Calculated properties

According to r²SCAN on HSE06 geometries, F on O's site in monoclinic ZrO2 (P21/c) (charge 0, spin 1/2, on the O site with 3 Zr at a mean 2.09 Å, about C1 symmetry, nucleus: Zr with 6 O at 2.09 to 2.29 Å and 1 F at 2.22 Å, with the most spin) has a Voronoi spin population of the atom of 0.293 electrons.
At the r²SCAN on HSE06 geometries level, the vacancy-vacancy pair (V(Si)–V(Si)) in silicon (charge +1, spin 1/2, about C2h symmetry, nucleus: Si with 4 Si at 2.34 to 2.38 Å, 3.86 Å from the atom with the most spin, mean of 4 alike) (remark: the ground state is unsure; not the lowest state that a search found) shows a Voronoi spin population of the atom of 0.016 electrons.